Simulation summary

When NaHSe (sodium hydrogen selenide) (space group R3̄m) is calculated with HSE06, the E_form is -0.66 eV/atom. Measurements on NaHSe (II, R-3m) find a formation enthalpy of -27.8 kcal/mol, or -0.402 eV/atom.
When RbPbSbCl6 (space group P312) is calculated with LDA (remark: doubtful: it relaxed to a cell whose proportions differ from the given one's by over 8%), the E_form is -1.35 eV/atom.
When ScAsSe (space group I4/mmm) is calculated with PET-OMat-S (machine-learned potential), the E_form is -1.21 eV/atom.
When Ba₂CaMgZn₂Se₆ (space group C2/m) is calculated with r²SCAN, the E_form is -1.69 eV/atom.
When MgSnSSe (space group C2/m) is calculated with GAM, the E_form is -0.51 eV/atom.
We ran PBEsol on CsRb3Te2 (space group P-4m2) and found that its E_form is -0.99 eV/atom.
When α-cristobalite GeO2 (space group P41212) is calculated with WC, the E_form is -1.61 eV/atom. Experimentally, GeO2 (hexagonal, P3121) has a formation enthalpy of -551 kJ/mol, or -1.904 eV/atom (298 K).
When Pb₄SnTe₅ (space group I4/mmm) is calculated with PBEsol, the E_form is -0.36 eV/atom.
We ran PBEsol on In2PSb (space group R3m) and found that its E_form is -0.08 eV/atom.
When Al2PAs (space group C2/m) is calculated with PET-OMAD-S (machine-learned potential), the E_form is -0.24 eV/atom.
When YPtAu₂ (space group P4/mmm) is calculated with r²SCAN, the E_form is -0.72 eV/atom.
When BaAu₂SiTe₄ (space group I222) is calculated with PBEsol, the E_form is -0.48 eV/atom.